Calculated properties

rev-vdW-DF2 predicts that untwisted (0°) bilayer InSe under in-plane interlayer translation from AbbA BccB to AbbA CaaC (at -4% biaxial strain, sites lettered from the bottom, anions in capitals) (remark: not checked against measurements; sensitive to the choice of valence shells) has a binding energy between the layers of 16.17 meV Å⁻², a barrier height along the sliding path of 15.27 meV per unit cell, an area-normalized sliding barrier of 1.175 meV Å⁻² and a τ_max for interlayer sliding of 265 MPa.
r2SCAN+rVV10 gives a 5-layer stack of MoS2 in AbA CaC AbA BcB CaC stacking (sites lettered from the bottom, anions in capitals) (remark: not checked against measurements) an interlayer binding energy per van der Waals gap of 22.13 meV Å⁻².
r2SCAN+rVV10 predicts that a 5-layer stack of BN in Ab Ca Ab Ba Ac stacking (sites lettered from the bottom, anions in capitals) (remark: not checked against measurements) has an interlayer binding energy per van der Waals gap of 21.49 meV Å⁻², an out-of-plane potential difference (top minus bottom, in vacuum) of 125.2 mV and a P_2D (out of plane, positive upward) of 1.109 pC/m.
DFT-LDA predicts that a sliding α-In2Se3 vdW bilayer (inner cation planes fourfold coordinated, initial stacking AcBbA BcCaB, final stacking AcBbA CaAbC) (at +2% biaxial strain, sites lettered from the bottom, anions in capitals) (remark: not checked against measurements; a layer's own planes slip at some shifts, so it may keep its form only by symmetry; the LDA lacks long-range dispersion) has a binding energy between the layers of 10.59 meV Å⁻².
DFT-LDA gives MoSe2 (4 ML, layer sequence AbA BcB CbC AcA) (sites lettered from the bottom, anions in capitals) (remark: not checked against measurements; the LDA lacks long-range dispersion) an interlayer binding energy per van der Waals gap of 13.13 meV Å⁻².
r2SCAN+rVV10 predicts that a 6-layer WS2 slab with the stacking sequence AbA BcB CaC AbA BcB CaC (sites lettered from the bottom, anions in capitals) (remark: not checked against measurements) has an interlayer binding energy per van der Waals gap of 22.39 meV Å⁻².